## ZnHgI4 (P-4m2), +2.4% biaxial strain in the (001) plane, other dimensions held
HSE06@PBE results
theoretical energy band gap: 2.5 eV